First-principles data

Mg4Se3S (Pm-3m), (100) surface
functional: r2SCAN+rVV10
surface energy per unit area: 0.53 J/m^2

SrMgB2O5 (No. 4), (011) facet
functional: r2SCAN meta-GGA
surface energy per unit area: 0.88 J/m^2

Pb2TiO4 (No. 135), (111) facet
functional: r2SCAN meta-GGA
surface energy per unit area: 0.51 J/m^2

CoCu3Be8 (R3m), (11-20) surface
functional: r2SCAN meta-GGA
surface energy per unit area: 2.44 J/m^2

Hf5Ta3N12 (R-3), (0001) surface
functional: r2SCAN meta-GGA
surface energy per unit area: 1.44 J/m^2

YAl3Te6 (No. 163), (2-1-11) facet
functional: r2SCAN+rVV10
surface energy per unit area: 0.39 J/m^2

(NH4)3CsSn4F12 (No. 1), (001) facet
functional: r2SCAN meta-GGA
surface energy per unit area: 0.17 J/m^2

L21 Co2ZrAl, (221) facet
functional: r2SCAN meta-GGA
surface energy per unit area: 2.49 J/m^2

Sr2MgCdSb2Te (R3m), (11-20) surface
functional: r2SCAN+rVV10
surface energy per unit area: 0.73 J/m^2

Sr3MgGe5O14 (No. 150), (21-31) facet
functional: r2SCAN meta-GGA
surface energy per unit area: 1.13 J/m^2

Sc6HfZr2 (No. 38), (133) facet
functional: DFT (PBEsol)
surface energy per unit area: 1.50 J/m^2

YRh3 (No. 194), (11-23) facet
functional: r2SCAN meta-GGA
surface energy per unit area: 2.09 J/m^2

La2Si2O7 (No. 11), (101) facet
functional: r2SCAN meta-GGA
surface energy per unit area: 0.93 J/m^2

SrO2 (No. 15), (10-1) facet
functional: r2SCAN meta-GGA
surface energy per unit area: 0.49 J/m^2

KBeVO4 (No. 82), (112) facet
functional: r2SCAN meta-GGA
surface energy per unit area: 0.60 J/m^2

LaScO3 (No. 194), (10-11) facet
functional: r2SCAN meta-GGA
surface energy per unit area: 0.90 J/m^2

ZrSb2 (No. 140), (112) facet
functional: r2SCAN meta-GGA
surface energy per unit area: 0.94 J/m^2

TaNi2Ru (No. 40), (011) facet, non-spin-polarized
functional: r2SCAN meta-GGA
surface energy per unit area: 2.54 J/m^2

RuInGa2 (No. 136), (111) facet
functional: r2SCAN+rVV10
remark: perhaps lowered by a distortion
surface energy per unit area: 1.36 J/m^2

Mg2Zr3N5 (No. 71), (100) facet
functional: DFT (PBEsol)
surface energy per unit area: 1.35 J/m^2

W18C19 (P-6), (12-30) surface
functional: r2SCAN meta-GGA
surface energy per unit area: 3.30 J/m^2

wurtz-stannite Li2CdSiS4, (010) facet
functional: r2SCAN meta-GGA
surface energy per unit area: 0.27 J/m^2

Ca2HfO4 (No. 26), (110) facet
functional: r2SCAN meta-GGA
surface energy per unit area: 1.19 J/m^2

Sr2In2S3 (I213), (310) surface
functional: r2SCAN+rVV10
surface energy per unit area: 0.64 J/m^2

AlHfF7 (No. 62), (110) facet, alternative termination
functional: r2SCAN meta-GGA
surface energy per unit area: 0.72 J/m^2

Al2Te3 (No. 9), (010) facet
functional: r2SCAN meta-GGA
remark: perhaps lowered by a distortion
surface energy per unit area: 0.38 J/m^2

Mo2Tc2C3 (No. 187), (10-11) facet
functional: r2SCAN meta-GGA
surface energy per unit area: 3.25 J/m^2

Li2MgGeSe4 (No. 31), (010) facet
functional: r2SCAN+rVV10
surface energy per unit area: 0.31 J/m^2

Ga2Al2GeSb2Te (No. 5), (110) facet
functional: r2SCAN+rVV10
surface energy per unit area: 0.81 J/m^2

HfZr2Ni2 (No. 12), (20-1) facet, non-spin-polarized
functional: r2SCAN meta-GGA
surface energy per unit area: 1.88 J/m^2

Zn3GeTe5 (P1), (111) surface
functional: r2SCAN+rVV10
remark: may be polar
surface energy per unit area: 0.51 J/m^2

BaThTa4Si4C2 (P4/mmm), (001) surface
functional: r2SCAN meta-GGA
surface energy per unit area: 1.05 J/m^2